HSE06 with spin-orbit coupling where it matters, averaged at 300 K, over all directions gives Cu₂CdSnTe₃Se in Cm, monoclinic a direction-averaged hole mass from HSE06 of 0.47 m_0. r2SCAN+rVV10 gives LaScAu in P4/nmm, tetragonal a bulk modulus of 72 GPa.